Calculated properties

vdW-DF-cx gives the (11-20) surface of CoPt2Ni in R-3m (d_slab = 5.3 Å) (remark: doubtful: it includes the strain energy of another functional's geometry) a specific surface energy of 2.71 J/m2. r2SCAN meta-GGA predicts that the (311) surface of L12 TiPt3 in Pm-3m (d_slab = 3.5 Å) has a specific surface energy of 2.31 J/m2. HSE06 hybrid DFT predicts that the (001) surface of ScZrCoSi2 in C2/m (d_slab = 8.2 Å) (remark: doubtful: it includes the strain energy of another functional's geometry) has a specific surface energy of 2.23 J/m2. r2SCAN meta-GGA gives the (10-11) surface of Ta5Nb2Co6 in R-3m (d_slab = 12.6 Å) a specific surface energy of 3.15 J/m2. HSE06 hybrid DFT predicts that the (11-20) surface of potassium metatantalate (KTaO3) in R-3 (d_slab = 10.9 Å) has a specific surface energy of 0.51 J/m2. r2SCAN meta-GGA gives the (110) surface of YAuAgAl in F-43m (4.8 Å film) a specific surface energy of 1.03 J/m2. r2SCAN meta-GGA gives the (100) surface of cesium tetrabromogallate (CsGaBr4) in Pnma (d_slab = 6.1 Å) a specific surface energy of 0.06 J/m2. r2SCAN meta-GGA gives the (100) surface of SrSbO2Cl in Cmcm (d_slab = 8.5 Å) a specific surface energy of 0.86 J/m2.